Calculated properties

At the HSE level, the (101) MnCo4 surface (space group I4/m, #87) (8.7 Å film) (remark: doubtful: it includes the strain energy of another functional's geometry) shows a surface formation energy of 2.32 J m⁻².
According to HSE, the (010) Sr4SbBr5 surface (space group C2/m, #12) (9.2 Å film) has a surface formation energy of 0.37 J m⁻².
According to MS-B86bl, the (0001) Ru2Co surface (space group P-3m1, #164) (18.9 Å film) (remark: doubtful: it includes the strain energy of another functional's geometry) has a surface formation energy of 2.78 J m⁻².
At the r²SCAN level, the (001) surface of TiTaO4 (space group P21/c) (10.1 Å film) shows a surface formation energy of 1.37 J m⁻².
At the HSE level, the (11-20) ordered In0.75Al0.25Sb surface (space group P3m1, #156) (6.8 Å film) shows a surface formation energy of 0.41 J m⁻².
At the LDA level, the (010) Sc3NO3 surface (space group P2_1/m, #11) (7.8 Å film) (remark: doubtful: it includes the strain energy of another functional's geometry) shows a surface formation energy of 2.17 J m⁻².
According to r²SCAN, the (11-20) SrCaNCl surface (space group R3m, #160) (11.2 Å film) has a surface formation energy of 0.90 J m⁻².
At the r2SCAN+SOC level, the (100) HfCuSi2 surface (space group P4/nmm, #129) (7.3 Å film) shows a surface formation energy of 2.07 J m⁻².
At the r2SCAN+D4 level, the (001) surface of Mg2Si (space group Pnma) (12.0 Å film) (remark: doubtful: it includes the strain energy of another functional's geometry) shows a surface formation energy of 0.87 J m⁻².
At the r2SCAN+SOC level, the (101) surface of Mg2Au3Bi (space group P4/mmm) (12.7 Å film) (remark: doubtful: it includes the strain energy of another functional's geometry) shows a surface formation energy of 0.87 J m⁻².
At the GGA-PBEsol level, the (100) RbK2PtO4 surface (space group I-4m2, #119) (6.3 Å film) shows a surface formation energy of 0.46 J m⁻².
At the mBEEF level, the (10-10) Mg6ZnIn2 surface (space group P-62m, #189) (7.0 Å film) (remark: doubtful: it includes the strain energy of another functional's geometry) shows a surface formation energy of 0.68 J m⁻².
At the HSE12s level, the (10-10) surface of TaMnGe (space group P-62m) (5.6 Å film) (remark: doubtful: it includes the strain energy of another functional's geometry) shows a surface formation energy of 2.42 J m⁻².
At the HSE level, the (100) surface of La5NiTe2 (space group Pbam) (12.1 Å film) (remark: doubtful: it includes the strain energy of another functional's geometry) shows a surface formation energy of 0.62 J m⁻².
At the GGA-PBEsol level, the (001) Mg5In6Ga surface (space group Immm, #71) (13.5 Å film) shows a surface formation energy of 0.67 J m⁻².
At the LDA level, the (10-10) surface of In2S (space group P31m) (11.4 Å film) (remark: doubtful: it includes the strain energy of another functional's geometry) shows a surface formation energy of 0.39 J m⁻².
According to N12, the (100) surface of MgY4In3 (space group I4/mmm) (5.2 Å film) (remark: doubtful: it includes the strain energy of another functional's geometry) has a surface formation energy of 1.16 J m⁻².
At the GGA-PBEsol level, the (11-20) surface of Fe2Co3Pd3 (space group P3m1) (5.3 Å film) shows a surface formation energy of 2.20 J m⁻².
According to r2SCAN+D3(BJ)-ATM, the (0001) CaMg3Cu3 surface (space group P6_3/m, #176) (6.3 Å film) has a surface formation energy of 1.14 J m⁻².
According to HSE, the (100) SrSbO2Cl surface (space group Cmcm, #63) (5.6 Å film) has a surface formation energy of 0.68 J m⁻².
According to HSE, the (001) Mg6Pt5Ag surface (space group P2/m, #10) (20.5 Å film) (remark: doubtful: it includes the strain energy of another functional's geometry) has a surface formation energy of 1.29 J m⁻².
At the LDA level, the (010) NaC surface (space group Immm, #71) (16.2 Å film) (remark: doubtful: it includes the strain energy of another functional's geometry) shows a surface formation energy of 0.62 J m⁻².
According to LDA, the (110) Ca5Mg4Y surface (space group P4/mmm, #123) (5.5 Å film) (remark: doubtful: it includes the strain energy of another functional's geometry) has a surface formation energy of 0.74 J m⁻².
According to HISS, the (100) LaPtGa3 surface (space group I4mm, #107) (10.8 Å film) (remark: doubtful: it includes the strain energy of another functional's geometry) has a surface formation energy of 1.29 J m⁻².
At the PET-OMAD-S (machine-learned potential) level, the (100) surface of LaRh4Ge2 (space group P42/mnm) (11.6 Å film) shows a surface formation energy of 1.82 J m⁻².
At the LDA level, the (110) LaAuCuGa2 surface (space group P4/nmm, #129) (8.7 Å film) (remark: doubtful: it includes the strain energy of another functional's geometry) shows a surface formation energy of 1.29 J m⁻².
At the GGA-PBEsol level, the (110) Nb2W6Mo3 surface (space group C2/m, #12) (13.2 Å film) shows a surface formation energy of 3.41 J m⁻².
At the r2SCAN+D4 level, the (11-20) surface of InGa3N2Sb2 (space group R3m) (9.5 Å film) shows a surface formation energy of 0.05 J m⁻².
According to r²SCAN, the (101) surface of Hf4SiP (space group P4/mcc) (4.0 Å film) has a surface formation energy of 2.12 J m⁻².
At the GGA-PBEsol level, the (111) surface of Ca2RuH6 (space group Fm-3m) (16.4 Å film) shows a surface formation energy of 0.59 J m⁻².
According to HSE, the (010) surface of BaCo2Ga5 (space group Immm) (13.7 Å film) (remark: doubtful: it includes the strain energy of another functional's geometry) has a surface formation energy of 1.05 J m⁻².
At the r2SCAN+D3(BJ) level, the (110) surface of Ta3In (space group P4/mmm) (9.6 Å film) shows a surface formation energy of 2.44 J m⁻².